DFT results

[r2SCAN] amorphous mixed oxide of indium, gallium and zinc in the atomic proportions 1:3:6, Zn atom (neighbours O at 1.88, 1.97 and 2.10 Å; H at 1.64 Å; nearest metal Zn at 2.64 Å; 1.61 Å from the defect) at an O vacancy holding one H (charge +1; as H on metal; the missing O was bonded to 1 Ga and 3 Zn; nearest metals Zn at 1.6 Å, Ga at 2.3 Å, Zn at 2.5 Å, Ga at 3.0 Å and Zn at 3.2 Å) (remark: not checked against measurements; a learned potential made the glass; without the cell's charged background, about 0.2 eV higher per unit of positive charge; with the core hole its sign may differ): initial-state Zn 1s binding-energy shift (relative to its element's mean in the defect-free film) = 0.67 eV, initial-state Zn 1s binding-energy shift (relative to the same atom without the defect) = 0.63 eV